DFT results

(10-14) surface of FeCl2, reaction Fe* + Cl* + Hacac(g) → Fe(acac)* + HCl(g) at a top Fe atom (originally bonded to 5 Cl), cell area 1.50 nm²; r²SCAN+rVV10 (remark: not checked against measurements); ΔE of ligand uptake 0.05 eV
the aqueous cleavage of the Zr-O bond of Zr(OH)3-OZr(OH)3 (a cluster model of ZrO2) by HCl, 3 further explicit waters, etchant at 1 mol/L, its parts already together, a path on which the metal first binds the new group; ωB97M-V/C-PCM//B3LYP-D4 (remark: this method missed its lab check; the change with temperature is unreliable; the metal has fewer neighbors than in many solids, so may react far more easily than its film; the metal may hold too few waters; ωB97M-V's barriers on metals are below measured ones; forms with a further bridge, which can be much lower, were left out); log10 k (Eyring, per bond, k in s⁻¹, 80 °C, 1 M preassociated etchant) 3.8
SnO2 (P42/mnm) with Se on 2.08% of the O sites (1.1×10²¹ cm⁻³), periodic array of neutral dopants, at the undoped r2SCAN lattice, site symmetry m, no spin-orbit coupling; TASK on r²SCAN geometries (remark: not checked against measurements; another form is close in energy, and other methods may prefer it); calculated mean energy of the lowest impurity band in the gap (above the valence band edge) 0.30 eV; calculated bottom of the lowest impurity band in the gap (above the valence band edge) 0.25 eV; calculated top of the lowest impurity band in the gap (above the valence band edge) 0.37 eV; filling of the lowest impurity band in the gap 100 %; share on Se of the lowest impurity band in the gap 24 %; share on Se's neighbors of the lowest impurity band in the gap 9 %
threefold-coordinated Si atom (C_3≡Si•) near the interface of SiO2 on polar 4H-SiC faces, 0.8 Å into the 4H-SiC from interface 1, the Si face, (0001), of 4H-SiC against SiO2, total charge 0, reaction: Si-H + NH3 → Si-NH2 + H2; r²SCAN (remark: one path at one site in one model; the bonds that change differ from those named; not checked against measurements); energy of the reaction's starting structure, taking the isolated uncharged passivated site plus NH3 in vacuum as zero 0.26 eV; final-state energy relative to the isolated neutral passivated site and gas-phase NH3 0.39 eV
Ca-substituted wurtzite Al0.75Sc0.25N, 6.25% on cation sites, with 2.08% of N sites vacant to compensate, zero pressure, single Al33Sc12Ca3N47 SQS realization, uniform (no nucleation or domain walls) switching through the layered hexagonal structure; r²SCAN+rVV10; average relative displacement of anions and cations on polarization reversal 0.979 angstrom; effective charge per anion over the polarization reversal path -3.05 e
InGaZnO4 (amorphous, quench rate = 3 K/ps), O atom (bonded to 1 In, 1 Ga and 2 Zn; to 1 In, 1 Ga and 1 Zn without the defect; 3.80 Å from the defect) at an O vacancy (charge 0; the missing O was bonded to 1 In and 2 Ga; nearest metals Ga at 1.7 Å, In at 1.9 Å, Ga at 2.4 Å, In at 3.3 Å and Ga at 3.4 Å); LAK on r²SCAN geometries (remark: such values missed their lab check; a learned potential made the glass); ¹⁷O quadrupole coupling C_Q (eQV_zz/h) -2.07 MHz
beta-Si3N4 (P63/m), Ta on Si's site, charge 0, spin 1/2, about Cs symmetry, nucleus: N with 3 Si at 1.74 to 1.76 Å, 3.16 Å from the atom with the most spin; DD-PBE0 on HSE06 geometries; a_iso(¹⁴N) 9.73 MHz; dipolar hyperfine coupling T of ¹⁴N (A∥ = A_iso + 2T) 0.84 MHz; e²Qq/h (¹⁴N) -2.27 MHz; spin-up minus spin-down electron count in the atom's Voronoi cell 0.028 electrons
clean (001) surface of C54-TiSi2, reaction MoOF4 → MoF4* + O* (with further changes of bonds), supercell area of 1.57 nm²; r²SCAN+rVV10 (remark: this method missed its lab check on barriers; a higher saddle may lie on the way; a lower path may exist; other bonds change too; the slab has a lower form); transition-state energy referenced to the reactants at infinite separation -4.46 eV; largest on-path barrier, referenced to a local minimum along the path 0.11 eV
the gas-phase reaction ReCp(C2Me2)(CO)2 → ReCp(C2Me2)(CO) + CO, C2Me2: 2-butyne; PBE0-D3(BJ) (remark: not checked against measurements); DH_298 (bond dissociation enthalpy) 166.1 kJ mol⁻¹; entropy of reaction, ΔS_rxn (T = 298 K, P = 1 bar) 177 J/(mol K)
the gas-phase reaction cyclo[C(CHCH2)CHCHCHCHCH] → cyclo[C(CHCH)CHCHCHCHCH] + H; ωB97M(2)//PBE0-D3(BJ) (remark: not checked against measurements); enthalpy of reaction at 298 K 466.5 kJ mol⁻¹
pristine TiN(100) against an amorphous SiO2 surface carrying 4.1 OH groups per nm², initial uptake of bis(tert-butylimido)bis(dimethylamido)molybdenum after the inhibitor bis(dimethylamino)dimethylsilane (100 Pa; a full layer wherever it stays), 10 Pa precursor partial pressure; transition-state theory on r²SCAN+rVV10 (no better than guessing on published processes) (remark: this method missed its lab check on sticking probabilities; first steps on ideal surfaces, not a film's selectivity; one patch of a glass that a learned potential made; the slab has a lower form; this approach missed its lab check on selectivity; uptake on SiO2 is rough; uptake on TiN(100) may be too low); log10 of the uptake rate on TiN(100) over that on SiO2 at 350 °C 12.8
Al3Sc (Pm-3m), substitutional Nb on the Sc site at a superlattice intrinsic stacking fault on the (111) plane, rigid-body shift (1/3)[-1-12]; PBEsol on r²SCAN geometries (remark: not checked against measurements; the reference site may not be converged); E_seg at the site nearest the fault plane, negative for binding 0.031 eV; segregation energy at the lowest-energy site near the fault (negative = bound) -0.050 eV
Ru(acac)2(ad) + O(ad) → Ru(CH3C(O)CHC(CH2)O)(acac)(ad) + OH(ad) on the (10-15) face of ruthenium, acac: acetylacetonate; RPBE//rev-vdW-DF2 (remark: the barrier may be too low, as DFT didn't follow the whole path); Ea relative to separately adsorbed reactants 1.67 eV
α-quartz SiO2(0001) after exchange of 2.8 O/nm² for F at a F:O ratio of 2:1, starting from the bare siloxane termination, reaction O(surface) + F2(g) → 2 F(surface) + 1/2 O2(g), cell area 1.44 nm²; HSE06//r²SCAN+rVV10 (remark: not checked against measurements; a rebuilt layer, which a real surface needn't reach); average reaction energy from zero to this coverage -4.44 eV
isolated neutral Mn–Ga atom pair, for the lowest-energy unrestricted determinant found; scalar-relativistic r²SCAN; Nα − Nβ at R = 1.2 Å 2; Nα − Nβ at R = 1.3 Å 4
180° ferroelectric domain wall lying in the (10-10) plane of wurtzite AgI, IDB* zigzag inversion domain boundary, -3% biaxial strain perpendicular to the c axis; r²SCAN (remark: not checked against measurements; a lower form on the path isn't counted); domain wall energy -19.1 mJ/m²; areal energy barrier for rigid domain-wall motion by one step 73.2 mJ/m²